First-principles data

1. Sb3AsTe2 [C2/c]: r²SCAN+rVV10, from the optical spectrum free-carrier plasma energy 8.26 eV
2. triclinic CdGe2O5 [P-1]: AMSET without the carriers' screening of phonons (r²SCAN's bands fitted to HSE06's, with spin-orbit coupling) p-type carrier mobility at 600 K computed with AMSET 0.0 cm² V⁻¹ s⁻¹, (S²σ)_max for hole doping (AMSET, T = 600 K) 1.1 μW/(cm K²), Seebeck coefficient calculated with AMSET at 600 K and a hole concentration of 10¹⁹ cm⁻³ 564 μV/K, peak p-type ZT at 600 K with an assumed lattice thermal conductivity 0.07, hole mobility μh at 600 K along the second-highest-mobility axis (AMSET) 0.0 cm² V⁻¹ s⁻¹, Fröhlich scattering rate for holes in the pristine material at 600 K 888.2 per ps
3. monoclinic Na4GaAl2Ge3O12Br [Cc]: HSE theoretical minimum direct energy gap 5.27 eV
4. triclinic Ca6MnSc(BO3)6 [P-1]: r²SCAN+U (remark: the magnetic order is undecided) net spin moment 0.12 μB/atom